Calculated properties

[AK13] Cs3RbAu2P2 in Pm: calculated bandgap = 1.67 eV
[PBEsol] In6P3BiSb2 in P3m1: K0 = 49 GPa
[r2SCAN+D4] Mg2AgInS4 in I-42m: calculated bandgap = 2.25 eV
[PBEsol] DyWO4 in Cmmm: cell volume per atom = 12.9 Å^3/atom
[r2SCAN] Pd2InCu3 in P4/mmm: theoretical density = 10.08 g/cm3, mean NN distance = 2.629 Å, unit-cell parameter a = 3.198 Å, c = 8.351 Å, average nearest-neighbor distance at the 14-coordinate In site = 2.875 Å
[SevenNet-l3i5 (machine-learned potential)] Ca4ZnSe5 in I-4m2: K0 = 37 GPa
[PBEsol] Sr2Si3Al in P-6m2: elastic stiffness constant C44 = 43.53 GPa, direction-averaged ωp = 4.559 eV, in-plane Drude plasma frequency = 5.224 eV, intraband plasma energy for polarisation parallel to the c axis = 2.788 eV, orientationally averaged ρλ figure of merit = 16.41 10⁻¹⁶ Ω m², resistivity–mean free path product in the basal plane = 12.81 10⁻¹⁶ Ω m²
[LDA+U] MgZnCd2Te4 in Pm (remark: doubtful): mean electronic dielectric constant ε∞ = 7.850, directionally averaged long-wavelength refractive index = 2.802
[OFR2] Ru3Ni2 in Cmmm: calculated bandgap = 0.00 eV
[MACE-MPA-0 (machine-learned potential)] CGe4Si in P3m1: cell volume per atom = 18.8 Å^3/atom
[r2SCAN+rVV10] Ni3S in Cmcm, +4.5% biaxial strain in the (001) plane: density of states within about 0.2 eV of the Fermi energy = 1.076 states/eV per atom, energy relative to the unstrained structure = 27.76 meV atom⁻¹, mean in-plane stress σ∥ (positive = tensile) = 8.420 GPa
[r2SCAN] L21 MnPd2In: formation enthalpy = -0.57 eV atom⁻¹